Compound  Space group  Case  Functional  Remark  Result
antiparallel bilayer of Bi2Se3 sliding from AbCaB CbAcB to AbCaB AcBaC stacking  -  sites labeled bottom to top, uppercase for anions and lowercase for cations  r2SCAN+rVV10  not checked against measurements  2D elastic constant C11 of one layer 72.4 N/m; 2D elastic constant C12 of one layer 19.8 N/m
single Nb atom on freestanding monolayer 1H-MoTe2 with an O_Te substitutional defect in the upper face  -  -  HSE06+rVV10 on r2SCAN+rVV10 geometries  the same calculation in r2SCAN+rVV10 missed its lab check  binding energy (at its deepest site, against the free atom, positive if bound) 6.06 eV; energy relative to an adatom on the pristine sheet (at its deepest site) -3.75 eV
Si0.5Ge0.5(100)-p(2×2) (clean, buckled dimers)  -  one impact of a neutral 5 eV H atom, θ = 0°, aim point 0.1 Å from the topmost Si, impact parameter 0.10 Å to an Si at depth 0.9 Å and 1.97 Å to an Ge at depth 3.1 Å, T = 0 K, depth positive below the host's top atom, negative above  r2SCAN molecular dynamics  one trajectory, not a mean  distance from the projectile to its nearest atom (at 11 fs) 2.11 Å; distance from the projectile to its nearest atom (at 13 fs) 2.77 Å
amorphous In-Ga-Zn oxide (In:Ga:Zn = 1:2:1)  -  Ga atom (bonded to 4 O at 1.80 to 1.89 Å) (the higher in coupling of 2 such), defect-free, quenched sample 5  HSE06 on r2SCAN geometries  such values missed their lab check; a learned potential made the glass  quadrupole coupling C_Q of ⁷¹Ga 18.2 MHz
graphene (free-standing) with a divacancy whose 4 rim atoms are O instead of C, plus one Cl atom  -  transition-state structure for through-plane transport  r2SCAN+rVV10  bonds of the sheet break open  distance from the sheet's mid-plane 2.00 Å; Bader charge of Cl -0.13 e; magnetic moment in the PAW sphere of Cl 0.00 μB; shortest distance from the guest Cl to the sheet's C 1.72 Å; largest displacement of an atom of the sheet 2.14 Å; deformation energy of the sheet 4.01 eV
a-In–Ga–Zn–O with cation ratio In:Ga:Zn = 2:1:2  -  Zn atom (bonded to 4 O; 2.55 Å from the defect) at interstitial H (charge +1; as a hydroxyl; nearest metals Zn at 2.5 Å, Ga at 2.5 Å, Zn at 2.5 Å, In at 2.7 Å and In at 2.7 Å)  DFT-r2SCAN  not checked against measurements; a learned potential made the glass; includes a lasting rearrangement of the glass; without the cell's charged background, about 0.2 eV higher per unit of positive charge; with the core hole its sign may differ  initial-state Zn 1s binding-energy shift (relative to its element's mean in the defect-free film) -0.30 eV; initial-state Zn 1s binding-energy shift (relative to the same atom without the defect) -0.09 eV
H-covered ZrN(100) at a coverage of 28.6 H atoms/nm², starting from the clean surface  -  removal of one surface atom as NH3(g), A = 0.84 nm² per surface cell  r2SCAN+rVV10  not checked against measurements; a rebuilt layer, which a real surface needn't reach; an upper bound  removal energy (at the easiest site found, with any ligands taken from the surface) 2.28 eV
monoclinic HfO2  P21/c, #14  S–Ba complex (S_{O}–Ba_{Hf}), charge -2, on the O site with 3 Hf at 2.04 to 2.14 Å, atom: Ba with 6 O at 2.37 to 2.67 Å and 1 S at 2.87 Å, part of the defect  HSE06 ΔSCF on r2SCAN geometries  such values missed their lab check, which had only other elements  core-level Ba 3d binding-energy shift (relative to Ba on Hf's site at charge -2) 0.09 eV
Gd-doped wurtzite GaN with Gd on 33.3% of cation sites  -  (0001) film, +2% biaxial strain, Ga32Gd16N48 SQS cell, homogeneous polarization switching via the h-BN-like structure  DFT (LDA)  not checked against measurements  switching barrier 272.1 meV per formula unit; energy of the reversed state relative to the start, with the dopants left in place -0.2 meV per formula unit
single Ti adatom on free-standing pristine monolayer 1H-WSe2 under 2% biaxial tensile strain  -  -  r2SCAN+rVV10  this method missed its lab check; at its deepest site the atom has taken the place of one W, which it pushed off  binding energy (at its deepest site, against the free atom, positive if bound) 2.87 eV; energy relative to bulk Ti (at its deepest site) 2.00 eV
bare C54-TiSi2(001)  -  O atom (bonded to Si and Ti of the surface) of reacted Co(CO)3(NO) (split into C3CoO3 (on Si and Ti), N (on Si and Ti) and O (on Si and Ti)), coverage 0.64 per nm²  RPBE ΔSCF on r2SCAN+rVV10 geometries  not checked against measurements; the thin slab distorts; the surface is metastable, as it has a lower form; other products may be lower  core-level O 1s binding-energy shift (relative to O bonded to N in gaseous Co(CO)3(NO), after adding the adsorbate-free surface's work function) -6.41 eV
anatase TiO2  I41/amd, #141  Cr dopant on a Ti site (Cr_{Ti}), total magnetization (μB): 1 for q = +1, 2 for q = 0  DD-r2SCAN + one-dimensional multiphonon theory with HSE06 coupling  the host also self-traps holes; such values missed their lab check badly, and real capture can be far faster  direct multiphonon capture cross-section at 300 K (hole capture at charge 0) 2.2e-16 cm²
(0001) surface of β-Si3N4 terminated by NH2 (6.0 nm⁻²) and NH (6.0 nm⁻²)  -  etch step (*N)SiF3 + SF4(g) → *N(SF3) + SiF4(g) (SF4 breaking the last Si-N back bond; once the site has reacted with 2 HF; the site also has a dative bond), 1.50 nm² slab model  r2SCAN+rVV10  other bonds change too; the reference surface relaxed to a lower form; the saddle covers only a later part of the step  zero-point correction to the activation barrier (from the adsorbed state) -0.01 eV; zero-point correction to the transition-state energy (relative to the separated reactants) 0.00 eV
cubic Y2O3  Ia-3, #206  H–Hf complex (H_{i}–Hf_{Y}), ground-state structure at each charge state q  DFT-HSE06  the pair may not be bound; not checked against measurements  relaxation volume (charge +2, Fermi level at the valence band top) -3.1 Å³; relaxation volume (charge +2, Fermi level at the conduction band bottom) 6.2 Å³; slope of the formation energy with tensile biaxial strain in the (001) plane (charge +2, Fermi level at the valence band top, minimum over orientations) 19 meV/%; slope of the formation energy with tensile biaxial strain in the (001) plane (charge +2, Fermi level at the valence band top, maximum over orientations) 46 meV/%; slope of the formation energy with tensile strain under uniaxial stress along [110] (charge +2, Fermi level at the valence band top, minimum over orientations) -9 meV/%; slope of the formation energy with tensile strain under uniaxial stress along [110] (charge +2, Fermi level at the valence band top, maximum over orientations) 36 meV/%
p(2×2) asymmetric-dimer reconstruction of clean Ge(100)  -  surface Ge atom (bonded to 3 Ge, and to Si of the adsorbate; 0.4 Å below the adsorbate-free surface's top heavy atom) beside reacted SiH3Cl (split into SiH3 (on Ge) and Cl (on Ge)), at a coverage of 0.78/nm²  r2SCAN on r2SCAN+rVV10 geometries  other products may be lower  Bader charge of Ge (ground state) -0.15 e; Bader charge of Ge (with the core hole, counting its charge) -0.64 e
wurtzite AlN  P63mc, #186  Hf–Hf complex (Hf_{Al}–Hf_{Al}), charge +1, spin 1/2, about Cs symmetry, nucleus: Al with 4 N at 1.85 to 1.90 Å, 3.24 Å from the atom with the most spin  PBEsol on HSE06 geometries  the isotropic part lacks core polarization  isotropic ²⁷Al hyperfine coupling a 15.8 MHz; axial ²⁷Al hyperfine coupling b (A∥ = a + 2b) 0.95 MHz
O vacancy near the HfO2-on-Si(001) interface after H addition to the defect  -  d = 6.5 Å from interface 1 (upper Si(001)/a-HfO2 interface) into amorphous HfO2  HISS  one site in one model; a lower structure may be missing; not checked against measurements  passivation reaction energy (negative if exothermic) exchanging atoms with H2 molecules (Fermi level at mid-gap of Si) -1.14 eV
HI on Si-terminated tetragonal WSi2(112) with 4.8 preadsorbed Cl atoms per nm²  -  lateral cell area: 1.24 nm²  rev-vdW-DF2  -  net Bader charge on the adsorbate 0.06 e; work function change on adsorption -0.10 eV; highest harmonic wavenumber of the adsorbate 2106 cm-1
bare Ru(0001)  -  band of the C-H stretch of CH3 bonded to N (the higher in wavenumber of 2 such; 2 modes per cell) at the reacting site before the step NMe2* → MeN=CH2* + H* (earlier: NMe2 is adsorbed alone), 1.0 nm² cell  DFT-PBEsol  -  mean length of the stretching bonds 1.109 Å
ordered Hf0.5Zr0.5O2  Pc, #7  W–La complex (W_{Hf}–La_{Zr}), polar orthorhombic phase, Hf and Zr in alternate (001) planes, charge -1, spin 1, about C1 symmetry, nucleus: O with 1 W at 2.06 Å, 2 Zr at 2.14 to 2.25 Å and 1 Hf at 2.26 Å, 2.06 Å from the atom with the most spin  DFT-HSE06  -  isotropic ¹⁷O hyperfine coupling a 0.31 MHz; axial ¹⁷O hyperfine coupling b (A∥ = a + 2b) 2.88 MHz; quadrupole coupling eQVzz/h of ¹⁷O -2.67 MHz; field-gradient asymmetry η 0.40; net spin on the atom (in its Voronoi cell) 0.069 electrons; net p spin on the atom (in its PAW sphere) 0.021 electrons
wurtzite GaN  -  vacancy–P complex (V_{N}–P_{N}), total magnetization (μB): 1 for q = +2, 0 for q = +1  HISS  one charge is never the lowest (negative U); this method missed its lab check  transition level above valence band (+2/+1) 0.84 eV; transition level below conduction band (+2/+1) 3.22 eV
decomposition of surface-bound (CH3)3CNH2 to surface-bound CH3C(CH2)(CH3)NH2 and H on Ir(111) with 2.9 coadsorbed PF3 per nm²  -  lateral cell area: 1.03 nm²  harmonic transition-state theory on RPBE//rev-vdW-DF2  may be too fast, as any rise to the separated fragments isn't counted  log10 of the forward rate constant in s⁻¹ (200 °C) 0.9; log10 of the forward rate constant in s⁻¹ (300 °C) 2.9; log10 of the forward rate constant in s⁻¹ (400 °C) 4.3
SrHfO3 (perovskite, 8 f.u.) with Bi-for-Sr substitution (×2) and Sr vacancy (×1)  -  Pm-symmetry configuration, lowest in energy of those found, stress σ = 0, pseudocubic directions with c ≥ b ≥ a  r2SCAN+rVV10  not checked against measurements; includes local shifts around the defects  mean polar displacement of Hf along a 0.000 Å; mean polar displacement of Hf along b 0.019 Å; mean polar displacement of Hf along c 0.037 Å
a-SiOCN (11 at.% H, Si40O40N18C10H14 supercell)  -  reaction Si-N + CH3OH → Si-OCH3 + H-N of one molecule with one Si-N bond, one representative bond, length 1.72 Å, reacting Si center with 2 O and 2 N neighbors, departing N with 3 Si at 122° and 127° relative to the bond  rev-vdW-DF2 on r2SCAN+rVV10 geometries  barely checked against measurements; the glass is a bond-switching model; other bonds change too; probably about 0.2 eV too low, to judge by coupled cluster on molecules; the attacked bond doesn't fully break  transition-state energy (relative to the free gas and the empty glass) 2.40 eV; activation barrier (from the molecule's lowest state beside the bond) 2.47 eV